DFT results

ZnO, vacancy–hydrogen complex (V_Zn–H_i), spin magnetic moments of 1 and 0 μB in charge states 0 and -1, respectively
functional: HISS + one-dimensional multiphonon theory with HSE06 coupling
remark: such values missed their lab check badly, and real capture can be far faster
electron-capture cross section of the 0 charge state at room temperature, direct multiphonon process: 7.2e-20 cm²

monoclinic ZrO2 (space group P21/c), C on O's site, on the O site with 3 Zr neighbours at a mean 2.09 Å, net spin 2 μB at charge +2 and 1 μB at charge +1, in a metastable form at charge +1
functional: HSE06 + one-dimensional multiphonon theory
remark: one charge is never the lowest (negative U); the spin is unsure; from an extrapolated curve; other routes probably dominate; such values missed their lab check badly, and real capture can be far faster
electron-capture cross section of the +2 charge state at room temperature, direct multiphonon process: 4.9e-18 cm²
electron-capture cross section of the +2 charge state at 150 K, direct multiphonon process: 2.6e-18 cm²
electron-capture cross section of the +2 charge state at 450 K, direct multiphonon process: 1.3e-17 cm²
C_n (300 K, direct multiphonon capture, defect charge q = +2 before capture): 3.3e-11 cm³/s
local Arrhenius activation energy of the electron-capture cross-section σ_n at about 300 K, trap charge +2 before capture: 0.05 eV

4H-SiC, carbon–carbon complex (C_i–C_i), spin magnetic moments of 0 and 1 μB in charge states +2 and +1, respectively
functional: HSE06 + one-dimensional multiphonon theory
remark: such values missed their lab check badly, and real capture can be far faster
hole-capture cross section of the +1 charge state at room temperature, direct multiphonon process: 1.4e-18 cm²
hole-capture cross section of the +1 charge state at 150 K, direct multiphonon process: 2.4e-19 cm²
hole-capture cross section of the +1 charge state at 450 K, direct multiphonon process: 2.8e-18 cm²
C_p (300 K, direct multiphonon capture, defect charge q = +1 before capture): 1.2e-11 cm³/s
activation energy of the hole capture cross section near 300 K for charge state +1: 0.05 eV

monoclinic HfO2 (space group P21/c), interstitial W, net spin 1 μB at charge -1 and 0 μB at charge -2
functional: r²SCAN + one-dimensional multiphonon theory with HSE06 coupling
remark: the carrier changes its orbital on the way; such values missed their lab check badly, and real capture can be far faster
electron-capture cross section of the -1 charge state at room temperature, direct multiphonon process: 3.3e-18 cm²

MgO, cobalt atom occupying a magnesium lattice site, spin magnetic moments of 3 and 2 μB in charge states 0 and -1, respectively
functional: HSE06 + one-dimensional multiphonon theory
remark: other routes probably dominate; such values missed their lab check badly, and real capture can be far faster
electron-capture cross section of the 0 charge state at room temperature, direct multiphonon process: 1.2e-19 cm²
electron-capture cross section of the 0 charge state at 150 K, direct multiphonon process: 1.7e-19 cm²
electron-capture cross section of the 0 charge state at 450 K, direct multiphonon process: 9.4e-20 cm²
C_n (300 K, direct multiphonon capture, defect charge q = 0 before capture): 2.3e-12 cm³/s
local Arrhenius activation energy of the electron-capture cross-section σ_n at about 300 K, trap charge 0 before capture: -0.01 eV

GaN, calcium–phosphorus complex (Ca_Ga–P_N), total spin moment of 0 μB in the +1 charge state and 1 μB in the 0 charge state, with a metastable structure in the 0 charge state
functional: HSE06 + one-dimensional multiphonon theory
remark: a lower electronic state was found; the carrier changes its orbital on the way; one vibration describes it poorly; such values missed their lab check badly, and real capture can be far faster
hole-capture cross section of the 0 charge state at room temperature, direct multiphonon process: 3.9e-17 cm²
hole-capture cross section of the 0 charge state at 150 K, direct multiphonon process: 1e-19 cm²
hole-capture cross section of the 0 charge state at 450 K, direct multiphonon process: 3.1e-16 cm²
C_p (300 K, direct multiphonon capture, defect charge q = 0 before capture): 4e-10 cm³/s
activation energy of the hole capture cross section near 300 K for charge state 0: 0.16 eV

rutile TiO2 (space group P42/mnm), Cu on Ti's site, net spin 3 μB at charge 0 and 2 μB at charge -1
functional: DD-r²SCAN + one-dimensional multiphonon theory with HSE06 coupling
remark: the same atoms are lower as another defect; depends on the cell's size; the host also self-traps holes; from an extrapolated curve; other routes probably dominate; such values missed their lab check badly, and real capture can be far faster
hole-capture cross section of the -1 charge state at room temperature, direct multiphonon process: 2.5e-15 cm²

hexagonal La2O3 (space group P-3m1, no. 164), carbon atom occupying an oxygen lattice site, total spin moment of 0 μB in the +4 charge state and 1 μB in the +3 charge state, with a metastable structure in the +3 charge state
functional: HSE06 + one-dimensional multiphonon theory
remark: it has rearranged away from the named sites; one charge is never the lowest (negative U); an unsure charge correction; from an extrapolated curve; near or past the s-wave limit, so it only shows fast capture; depends on where the coupling is taken; such values missed their lab check badly, and real capture can be far faster
electron-capture cross section of the +4 charge state at room temperature, direct multiphonon process: 3.1e-14 cm²
electron-capture cross section of the +4 charge state at 150 K, direct multiphonon process: 2.8e-14 cm²
electron-capture cross section of the +4 charge state at 450 K, direct multiphonon process: 3.8e-14 cm²
C_n (300 K, direct multiphonon capture, defect charge q = +4 before capture): 3.6e-07 cm³/s
local Arrhenius activation energy of the electron-capture cross-section σ_n at about 300 K, trap charge +4 before capture: 0.01 eV

ordered Hf0.5Zr0.5O2 (space group Pc, no. 7), carbon atom occupying an oxygen lattice site, at an O site coordinated by 2 Hf and 2 Zr (mean distance 2.19 Å), magnetic moment 0 μB in charge state +2 and 1 μB in charge state +1, metastable configuration in charge state +1
functional: HSE06 + one-dimensional multiphonon theory
remark: it has rearranged away from the named sites; one charge is never the lowest (negative U); from an extrapolated curve; near or past the s-wave limit, so it only shows fast capture; such values missed their lab check badly, and real capture can be far faster
electron-capture cross section of the +2 charge state at room temperature, direct multiphonon process: 2.2e-13 cm²
electron-capture cross section of the +2 charge state at 150 K, direct multiphonon process: 4e-13 cm²
electron-capture cross section of the +2 charge state at 450 K, direct multiphonon process: 1.5e-13 cm²
C_n (300 K, direct multiphonon capture, defect charge q = +2 before capture): 1.9e-06 cm³/s
local Arrhenius activation energy of the electron-capture cross-section σ_n at about 300 K, trap charge +2 before capture: -0.02 eV

beta-Ga2O3 (space group C2/m, no. 12), vanadium atom occupying a gallium lattice site, Ga site with O coordination number 4 and average bond distance 1.84 Å, supercell moment 0 μB for charge +2, 1 μB for charge +1, metastable atomic arrangement for charge +1
functional: r²SCAN + one-dimensional multiphonon theory with HSE06 coupling
remark: the host also self-traps holes; the repulsion is overstated; such values missed their lab check badly, and real capture can be far faster
hole-capture cross section of the +1 charge state at room temperature, direct multiphonon process: 4.3e-21 cm²

diamond cubic Si (space group Fd-3m), B on Si's site next to Pt on Si's site, net spin 1 μB at charge 0 and 0 μB at charge -1
functional: HISS + one-dimensional multiphonon theory with HSE06 coupling
remark: from an extrapolated curve; other routes probably dominate; such values missed their lab check badly, and real capture can be far faster
electron-capture cross section of the 0 charge state at room temperature, direct multiphonon process: 5.9e-20 cm²

zinc-blende GaAs (space group F-43m), interstitial Fe, net spin 4 μB at charge +2 and 3 μB at charge +1, in a metastable form at charge +1
functional: r²SCAN + one-dimensional multiphonon theory with HSE06 coupling
remark: from an extrapolated curve; such values missed their lab check badly, and real capture can be far faster
hole-capture cross section of the +1 charge state at room temperature, direct multiphonon process: 1.5e-16 cm²

alpha-quartz SiO2 (space group P3_221, no. 154), tin–hydrogen complex (Sn_Si–H_i), spin magnetic moments of 1 and 0 μB in charge states 0 and -1, respectively
functional: r²SCAN + one-dimensional multiphonon theory with HSE06 coupling
remark: it has rearranged away from the named sites; the carrier changes its orbital on the way; depends on where the coupling is taken; such values missed their lab check badly, and real capture can be far faster
electron-capture cross section of the 0 charge state at room temperature, direct multiphonon process: 9.2e-20 cm²

BN (space group F-43m), Ni on B's site, net spin 3 μB at charge 0 and 2 μB at charge -1
functional: r²SCAN + one-dimensional multiphonon theory with HSE06 coupling
remark: from an extrapolated curve; other routes probably dominate; such values missed their lab check badly, and real capture can be far faster
electron-capture cross section of the 0 charge state at room temperature, direct multiphonon process: 2e-24 cm²

CdTe, osmium atom occupying a cadmium lattice site, spin magnetic moments of 0 and 1 μB in charge states +2 and +1, respectively
functional: HSE06 + one-dimensional multiphonon theory
remark: such values missed their lab check badly, and real capture can be far faster
hole-capture cross section of the +1 charge state at room temperature, direct multiphonon process: 3e-16 cm²
hole-capture cross section of the +1 charge state at 150 K, direct multiphonon process: 5.9e-17 cm²
hole-capture cross section of the +1 charge state at 450 K, direct multiphonon process: 5.1e-16 cm²
C_p (300 K, direct multiphonon capture, defect charge q = +1 before capture): 3.9e-09 cm³/s
activation energy of the hole capture cross section near 300 K for charge state +1: 0.04 eV